[GGA-PBEsol] InP(110) (bare), band of the antisymmetric C-H stretch of CH3 bonded to N (the higher in wavenumber of 2 such; 2 modes per cell) at the reacting site after the step SiMe3(NMe2) → SiMe3* + NMe2*, cell area 1.5 nm² (remark: not checked against measurements; the product may have lower forms): integrated IR absorption intensity per cell, polarised along the surface normal = 5.4 km/mol
[r2SCAN+rVV10] amorphous ZnSnO3, reaction Zn-O + H2 → Zn-H + H-O of one molecule with one Zn-O bond, at one 2.07 Å bond picked for a low transition state, with the attacked Zn bonded to 4 O, and the leaving O to 3 Zn and 1 Sn at angles of 97°, 111° and 125° to the bond (remark: a learned potential made the glass; reducing the cations instead may be far more favourable): computed Eg(Γ) at the transition state = 1.33 eV, computed band gap Eg of the simulation cell (Γ point, product) = 1.31 eV
[HSE06 on r2SCAN geometries] amorphous Ga-Zn mixed oxide with a molar Ga-to-Zn ratio of 2:1, Zn atom (neighbours O at 1.93, 1.93, 2.05 and 2.25 Å; nearest metal Ga at 3.03 Å; 3.75 Å from the defect) at interstitial H (charge +1; as a hydroxyl; nearest metals Ga at 2.5 Å, Ga at 2.6 Å, Ga at 2.7 Å, Zn at 2.9 Å and Ga at 2.9 Å) (remark: such values missed their lab check; a learned potential made the glass; includes a lasting rearrangement of the glass; the sign means little, as η is near 1): ⁶⁷Zn quadrupole coupling C_Q (eQV_zz/h) = -30.2 MHz, quadrupole asymmetry parameter η = 0.94
[harmonic transition-state theory on r2SCAN+rVV10//rev-vdW-DF2] surface reaction Al(C2H5)F* → AlF* + C2H5* over Al-terminated D0_23-ZrAl3(110) (remark: the same calculation in rev-vdW-DF2 missed its lab check on barriers): log10(kf/s⁻¹) at 200 °C = 7.7, log10(kf/s⁻¹) at 300 °C = 8.6, log10(kf/s⁻¹) at 400 °C = 9.2, log10 of the reverse rate coefficient in s⁻¹ per surface site at 300 °C, for unit coverages of the reacting species = 12.5
[GGA-PBEsol] HfO2(001) (monoclinic, hydroxylated, 7.6 bridging OH/nm²), band of the bend of OH bonded to two Hf and Mo (the lower in wavenumber of 2 such; one mode per cell) at the reacting site before the step O-H* + O-MoO2Cl* → (O)2MoO2* + HCl (earlier: MoO2Cl2 binds at O-H and loses Cl as HCl), cell area 1.1 nm² (remark: such values missed their lab check in r2SCAN+rVV10; less sure, as it couples to atoms that were held): harmonic vibrational wavenumber ν̃ = 568 cm^-1
[harmonic transition-state theory on rev-vdW-DF2] the reaction SiBr2N(CH3)2* → N(CH3)2* + SiBr2* on Si/Ti-terminated C54-TiSi2(131) (axes a < b < c) (remark: this method missed its lab check on barriers; a bond is so stretched that an adsorbate may be little more than its pieces; only an estimate, as no saddle converged; a reactant or product has no intact minimum; further bonds break past the saddle): log10(kf/s⁻¹) at 200 °C = 5.0, log10(kf/s⁻¹) at 300 °C = 6.3, log10(kf/s⁻¹) at 400 °C = 7.3
[optB88-vdW//rev-vdW-DF2] reaction Hf(N(CH3)2)2Cp(NH)* → Hf(HN(CH3)2)(N(CH3)2)CpN* on Hf/N-terminated HfN(100) (remark: this method puts whole depositions too far uphill): ΔE_rxn (species adsorbed separately) = 1.03 eV
[r2SCAN + T-matrix] BN in F-43m, Fe on B's site, charge +1 (remark: not checked against measurements; the defect's scattering is probably a little low; a charged defect's resonance can depend on the cell's size): lowest phonon resonance frequency (sharp or broad resonance) in the scattering phase shifts = 8.0 THz
[harmonic transition-state theory on optB88-vdW//rev-vdW-DF2] reaction Ti(cyclo[CCHCHCHCH])(Cp)* → Ti(Cp)* + cyclo[CCHCHCHCH]* on N/Ti-terminated TiN(100) (remark: the same calculation in rev-vdW-DF2 missed its lab check on barriers): log10(kf/s⁻¹) at 200 °C = -2.9, log10(kf/s⁻¹) at 300 °C = 0.0, log10(kf/s⁻¹) at 400 °C = 2.1, log10 of the reverse rate coefficient in s⁻¹ per surface site at 300 °C, for unit coverages of the reacting species = 12.5
[r²SCAN] Hf segregated to the coincidence interface between Mo(001) and TiN(001), 1 solute per 0.79 nm², 8:9 surface unit cell match, twist angle 45°, TiN strain -0.7% and -0.7% (remark: not checked against measurements; an idealized interface, with no sites tried inside the TiN): solute free-surface segregation energy, Mo fracture surface vs bulk Mo substitutional site (negative if favourable) = -0.88 eV
[RPBE-D3//r2SCAN+rVV10] Si2Cl6 adsorbed on H-terminated Ge(100)-(2×1) with one H per dimer atom, not dissociated, surface concentration 0.78E14 cm-2 (remark: not checked against measurements): energy of adsorption, negative when adsorption is favorable = -0.46 eV
[binary-encounter-Bethe (BEB) theory on G0W0 levels//ωB97X-D3(BJ)] gaseous In(OH)3, name: trihydroxoindium (remark: not checked against measurements): ionization rate constant Kiz for Maxwellian electrons at Te = 2 eV = 1.4e-16 m³/s, ionization rate constant Kiz for Maxwellian electrons at Te = 3 eV = 1.4e-15 m³/s, ionization rate constant Kiz for Maxwellian electrons at Te = 5 eV = 1e-14 m³/s, ionization rate constant Kiz for Maxwellian electrons at Te = 10 eV = 6e-14 m³/s
[r2SCAN+rVV10//rev-vdW-DF2] reaction Mo(CH2CHCH2)Cp(CO)2* → Mo(CH2CHCH2)(CO)2* + (Cp)* on Mo(321) precovered with 10.8 NH per nm², surface cell area 1.67 nm² (remark: the same calculation in rev-vdW-DF2 missed its lab check on clean surfaces' barriers; an adsorbed state may be short-lived; it may split as it lands; the path may rise further; only an estimate, as no saddle converged): energy barrier for the surface reaction from the adsorbed initial state = 1.91 eV
[r2SCAN-D4//ωB97X-D3(BJ)] the gas-phase dissociation ScCl3(py) → ScCl3 + pyridine, py: pyridine (remark: not checked against measurements): bond dissociation energy at 0 K = 1.71 eV
[r2SCAN+rVV10] isolated Ti adatom on Ta(110) under 1.5% biaxial tensile strain (remark: not checked against measurements; functionals disagree on its spin): lowest-barrier direction's hop activation energy = 0.233 eV
[GGA-PBEsol] amorphous InGaZnO4 with 6.9 OH/nm², band of the C-C stretch of CH3 bonded to C (mixed with the rock of CH3 bonded to C; the higher in wavenumber of 2 such; one mode per cell) at the reacting site before the step O-AlMe(OiPr)* + H2O → O-Al(OH)(OiPr)* + CH4 (earlier: AlMe2(OiPr) monomer binds at O-H and loses Me as CH4), cell area 1.2 nm² (remark: such values missed their lab check in r2SCAN+rVV10; one small patch, and a learned potential made the glass): harmonic vibrational wavenumber ν̃ = 1133 cm^-1
[r2SCAN+rVV10] bare GaP(110), etch step CH3Cl(g) → CH3 (on 1 P) + Cl (on 1 Ga) (CH3Cl breaking its C-Cl bond), 1.25 nm² cell: zero-point vibrational energy correction to the barrier from the adsorbed state = -0.03 eV, ZPVE correction to the saddle-point energy relative to isolated reactants = 0.01 eV, ZPE correction to the adsorption energy before reaction = 0.04 eV, difference in zero-point vibrational energy between the product and the separated reactants = 0.03 eV
[r2SCAN on r2SCAN+rVV10 geometries] TeO2 (amorphous), reaction Te-O + HF → Te-F + H-O of one molecule with one Te-O bond, min. found across such bonds (remark: the same calculation in r2SCAN+rVV10 missed its lab check on reaction energies; a learned potential made the glass; the attacked bond doesn't fully break): energy of the product minus that of the free molecule plus the empty glass = -1.01 eV
[r2SCAN on HSE06 geometries] rutile germanium dioxide, Rh(Ge), charge 0, spin 1/2, about D2h symmetry, nucleus: Ge with 6 O at 1.86 to 1.91 Å, 3.45 Å from the atom with the most spin, mean of 4 alike (remark: the isotropic part lacks core polarization): isotropic ⁷³Ge hyperfine constant = 2.40 MHz, anisotropic ⁷³Ge hyperfine coupling constant b (A∥ = a + 2b) = -0.03 MHz
[r²SCAN] O vacancy near the interface of Hf0.5Zr0.5O2/SiO2 on Si(001), 0.1 Å into the amorphous SiO2 from interface 2, the first interface of SiO2 with Hf0.5Zr0.5O2 (remark: one site in one model; the same calculation in HSE06 missed its lab check): (+2/+1) charge transition level above the Si VBM = 0.67 eV, (+1/0) charge transition level above the Si VBM = 0.74 eV
[HSE06] Cu2O in Pn-3m, Na on Cu's site next to a vacancy of Cu, in its lowest form at each charge (remark: not checked against measurements): lowest principal value of the defect elastic dipole, q = -1, Fermi energy at the valence-band maximum (expansion positive) = -6.7 eV, P2 (principal elastic dipole components ordered P1 ≤ P2 ≤ P3, positive = expansive), q = -1, EF = E_VBM = -2.7 eV, largest principal value of the elastic dipole tensor in charge state -1 with the Fermi level at the VBM (positive for lattice expansion) = -2.3 eV
[DD-r2SCAN] 4H-SiC in P63mc, S on C's site next to a vacancy of Si, on the hexagonal site of C and the quasi-cubic site of Si, net spin 1 μB at charge -1 and 0 μB at charge -2 (remark: such values missed their lab check): emission bandwidth at 0 K for electron capture by a center of charge -1 = 0.43 eV, full width at half maximum of the emission band at 0 K for hole capture at charge -2 = 0.39 eV
[HSE06 ΔSCF on r2SCAN+rVV10 geometries] amorphous Al2O3 with 7.2 OH groups/nm², surface Al atom (bonded to 4 O, and to N of the adsorbate; 1.7 Å below the adsorbate-free surface's top heavy atom) beside intact adsorbed Zr(NEtMe)4, 0.45 nm⁻² coverage (remark: its lab check passed, but had no case like this; one small patch, and a learned potential made the glass; the surface is metastable, as it has a lower form; its calibration, in a metal, may not carry over; at best metastable, as a reacted form is lower; a bond of the surface opens): Al 2p3/2 core-level binding energy (CLBE, from the surface's pre-adsorption vacuum level, aligned to one measured peak) = 79.53 eV
[r2SCAN on HSE06 geometries] anatase titanium dioxide, Al(Ti)-N(O) associate, charge +1, spin 1/2, about Cs symmetry, nucleus: Ti with 6 O at 1.82 to 2.16 Å, 3.13 Å from the atom with the most spin: CQ(⁴⁷Ti) = 29.0 MHz, net spin within the atom's Voronoi cell = 0.003 electrons
[r2SCAN+rVV10 with PBEsol's Born charges and ε∞] Mg-alloyed rock-salt BaO containing 1 Mg in place of Ba per 16 formula units, single-domain R3m phase at 0 K, strain fixed at the stress-free geometry, pseudocubic a ≤ b ≤ c (remark: this method missed its lab check; the cell is polar, so this may be a frozen ferroelectric's response): static relative permittivity εr (lowest principal value) = 34.3, intermediate principal static dielectric constant = 35.3, static dielectric constant εs (largest principal component) = 35.3
[r²SCAN] a-In–Ga–Zn–O with cation ratio In:Ga:Zn = 3:1:2, O atom (bonded to 2 In, 1 Ga and 1 Zn; 3.43 Å from the defect) at an O vacancy holding two H (charge +2; as one H on metal and a hydroxyl; the missing O was bonded to 4 In; nearest metals In at 2.1 Å, In at 2.3 Å, In at 2.3 Å, In at 2.6 Å and Ga at 3.5 Å) (remark: such values missed their lab check; a learned potential made the glass): ¹⁷O C_Q = 2.36 MHz, quadrupole asymmetry parameter η = 0.49
[DD-PBE0] F-for-O substitution in amorphous In-Zn oxide with 5 In to every 1 Zn, O site, originally CN = 3 with r(O–In) = 2.04, 2.11, 2.15 Å (remark: a learned potential made the glass; not checked against measurements; one site in one model): Fermi level, counted upwards from the conduction band minimum, at which the ion takes two electrons and parts into a neutral O vacancy and a distant ion (charge +1) = 0.64 eV
[HSE06 on r2SCAN geometries] amorphous Ga-Zn oxide (Ga:Zn = 1:1), O atom (bonded to 1 Ga and 2 Zn; 2.56 Å from the defect) at an O vacancy (charge +2; the missing O was bonded to 2 Ga and 1 Zn; nearest metals Zn at 1.5 Å, Ga at 2.1 Å, Ga at 2.9 Å, Zn at 3.1 Å and Ga at 3.3 Å) (remark: such values missed their lab check; a learned potential made the glass; includes a lasting rearrangement of the glass): ¹⁷O C_Q = 3.84 MHz
[r²SCAN] single interstitial Rh atom in a-MgSiO3, defect charge +2, EF at mid-gap, mean over cells (lowest-energy site in each) (remark: not checked against measurements; a learned potential made the glass; the glass settled further in some cells): solution energy relative to bulk Rh = 3.80 eV, solution energy relative to an isolated Rh atom = -1.60 eV
[r2SCAN ΔSCF on r2SCAN+rVV10 geometries] dried a-SiO2 slab with a free OH coverage of 1.4 nm⁻² and strained Si exposed at the surface, N atom (bonded to 2 C and Ta; one of 3 alike) of intact adsorbed Ta(NMe2)5, 0.69 nm⁻² coverage (remark: its lab check passed, but had no case like this; one small patch, and a learned potential made the glass; the surface is metastable, as it has a lower form; at best metastable, as a reacted form is lower): N 1s core-level binding energy (CLBE, from the surface's pre-adsorption vacuum level, aligned to one measured peak) = 404.37 eV
[PBEsol on rescaled r2SCAN geometries] cubic platinum dialuminide in Fm-3m, free-standing (100) slab, 3.15 nm thick,, 21-atomic-layer slab, Al termination on both surfaces, 300 K, current ∥ [011] (remark: not checked against measurements): ballistic conductance per unit width for a Fermi level shift of -0.2 eV = 32.7 G₀/nm, ballistic conductance per unit width for a Fermi level shift of -0.1 eV = 32.4 G₀/nm, ballistic conductance per unit width for a Fermi level shift of +0.1 eV = 30.8 G₀/nm, ballistic conductance per unit width for a Fermi level shift of +0.2 eV = 31.8 G₀/nm
[r²SCAN] a-In–Ga–Zn–O with cation ratio In:Ga:Zn = 2:3:1, Ga atom (bonded to 5 O; 2.92 Å from the defect) at an O vacancy holding one H (charge -1; as H on metal; the missing O was bonded to 2 In, 1 Ga and 1 Zn; nearest metals In at 1.7 Å, Zn at 2.2 Å, Ga at 2.3 Å, In at 3.1 Å and Ga at 3.4 Å) (remark: not checked against measurements; a learned potential made the glass; it may ionize in a larger cell; metals trap two of the electrons, and in HSE06 such forms are almost never as stable as charge +1; without the cell's charged background, about 0.2 eV higher per unit of positive charge; with the core hole its sign may differ): initial-state Ga 1s core-level binding energy shift relative to the Ga average in the defect-free film = 0.20 eV, Ga 1s BE shift (initial state only, same atom, defective minus pristine) = 0.06 eV